Computed values

Task: estimate the r2SCAN+D3(BJ) result for gray selenium (Se) (+2% biaxial strain in the (0001) plane).
Answer: computed VBM–CBM gap 1.21 eV
Experiment gives unstrained Se (P3121) a band gap of 1.8 eV (0 K).